## the gas-phase reaction Te(OMe)2 + H2O → Te(OH)(OMe) + MeOH
PBE0-D3(BJ) results
remark: not checked against measurements; the barrier from the reactants' complex may be much higher
one-step barrier height in enthalpy at 298 K with respect to the free reactants: 42.1 kJ/mol
entropy of activation at 298 K and 1 bar (elementary step, from separated reactants): -158 J/(mol K)

## zinc monoselenide (ZnSe), selenium-site vacancy adjacent to a hydrogen interstitial defect (V_Se–H_i), charge +1, C2v symmetry, atom: the defect's H, with 2 Zn as neighbours
DFT-r2SCAN results
Zn-H-Zn angle: 140 °

## CuAu-ordered GaAlAs2 (P-4m2, no. 115), substitutional tin impurity at the arsenic site (SnAs), an ordered alloy
r²SCAN with HSE06 band edges results
remark: a further charge may be stable; this method missed its lab check
max. stable charge state q: 0.00 e
lower limit of the stable charge states: -1 e

## amorphous InGaZnO4 (cooled at 270 K/ps), Ga atom (bonded to 4 O at 1.83 to 1.91 Å) (the higher in coupling of 2 such), defect-free, quenched sample 7
LAK on r²SCAN geometries results
remark: such values missed their lab check; a learned potential made the glass
⁷¹Ga quadrupole coupling constant (C_Q): 20.2 MHz